Simulation summary

| formula | space group | system | method | remark | result | experimental value |
|---|---|---|---|---|---|---|
| zinc-blende InP | F-43m | +3.6% shear strain between [001] and [110] | Vashishta (force field) | - | strain-induced change in total energy 3.779 meV per atom; τ 1.328 GPa | - |
| CsCaP | P4/nmm | (001)-plane biaxial strain: +1% | r2SCAN+D4 | - | strain-induced change in total energy 1.002 meV per atom; average in-plane stress (σxx + σyy)/2 (tensile > 0) 0.460 GPa | - |
| L12 ZrAl3 | Pm-3m | at 3 GPa | vdW-DF3-opt1 | - | calculated Eg 0.00 eV | ZrAl3 (tetragonal, I4/mmm) at ambient pressure: band gap 0 eV (a metal, no gap) |
| Sn2Si3 | Cm | - | PET-OMat-S (machine-learned potential) | - | min. optical phonon freq. at Γ (imag. as negative) 44.16 cm^-1 | - |
| SrPdF6 | R-3 | - | N12 | without LO-TO splitting | highest Γ-point phonon frequency 579 cm^-1 | - |
| NbNiCu2 | P4mm | - | DFT-PBEsol | - | volume 12.6 A^3/atom | - |
| TaPt | Pmma | - | PET-OMAD-S (machine-learned potential) | - | G_Hill 109.0 GPa; Young's modulus E in the Hill approximation 285.9 GPa; Poisson's ratio νH in the Hill approximation 0.312; longitudinal acoustic velocity (polycrystalline average) 4.507 km s⁻¹; transverse acoustic velocity vT in polycrystalline form 2.357 km s⁻¹; θD from elastic constants 312.1 K | - |
| Pd3Ge2 | P-3m1 | - | DFT-HSE06 | without LO-TO splitting | highest Γ-point phonon frequency 198 cm^-1 | - |
| Al3PAsSb | Cm | pressure: 0.5 GPa | DFT-r2SCAN | - | lattice constant a 13.50 angstrom; cell length b 4.071 angstrom; lattice parameter c 5.755 angstrom; calculated density 3.581 g/cm³; average nearest-neighbor distance 2.434 angstrom; shortest As nearest-neighbour distance 2.456 angstrom | - |
| K2NaI2Br | Immm | - | DFT-r2SCAN | - | calculated Eg^dir 4.567 eV | - |
| YAlH6 | R-3m | - | GAM | - | calculated Eg 0.00 eV | - |
| Lu3O4Br | P4/mmm | - | rMS-RPBEl | - | formation energy per atom -2.97 eV per atom | - |
| HfSn4S6Se4 | P3m1 | +0.75% biaxial strain in the (0001) plane | r2SCAN+D3(BJ) | - | volume 24.3 A^3/atom | - |
| CdHg3Se2STe | Cm | - | LAK | doubtful: it includes the strain energy of another functional's geometry | formation energy per atom -0.21 eV per atom | - |
| Ag2In | Cmcm | (001)-plane biaxial strain: -1.5% | DFT-r2SCAN | - | longest In–neighbour distance in the first coordination sphere 3.118 angstrom | - |
| La2YCd | P4/mmm | - | DFT-r2SCAN | doubtful | DOS near EF (about ±0.2 eV) 1.318 states/eV per atom | - |
| BeNa2SnS4 | I-4 | - | DFT-PBEsol | - | C13 30.94 GPa; C33 30.62 GPa; C44 21.45 GPa; Poisson's ratio νH in the Hill approximation 0.345; longitudinal acoustic velocity (polycrystalline average) 4.288 km s⁻¹; transverse acoustic velocity vT in polycrystalline form 2.083 km s⁻¹ | - |
| ZrTaAlC | P-6m2 | - | MACE-MPA-0 (machine-learned potential) | - | incompressibility 149 GPa | - |
| SnPbHgO2Cl2 | Cm | - | DFT-PBEsol | - | εs 28.2 | - |
| Na2Li2HfO4 | C2/m | - | DFT-r2SCAN | - | lattice constant a 10.94 angstrom; cell length b 3.198 angstrom; lattice parameter c 7.749 angstrom; calculated density 4.688 g/cm³; average nearest-neighbor distance 2.043 angstrom; β (conventional cell) 127.8 ° | - |
| PdPt | C2/m | - | DFT-r2SCAN | - | average nearest-neighbor distance at the 12-coordinate Pt site 2.771 angstrom | - |
| Hf3SeS2 | Cmcm | - | DFT-PBEsol | - | DOS near EF (about ±0.4 eV) 0.305 states/eV per atom; G_Hill 95.97 GPa; Young's modulus E in the Hill approximation 238.2 GPa; highest Gamma-point phonon wavenumber of the calculated cell 328.3 cm^-1; energy relative to the composition-weighted average of HfSe and HfS in their P63/mmc forms 18.39 meV per atom; Poisson's ratio νH in the Hill approximation 0.241 | - |
| Hf2PtS4Se2 | C2/m | - | PET-MAD-S 1.6+D3(BJ) (machine-learned potential) | without LO-TO splitting | highest Γ-point phonon frequency 323 cm^-1 | - |
| Föppl-structure LiO | - | (0001)-plane biaxial strain: +1.6% | HSE06+BSE | - | binding energy of the first direct exciton 2.568 eV; lowest bright exciton energy 3.598 eV | - |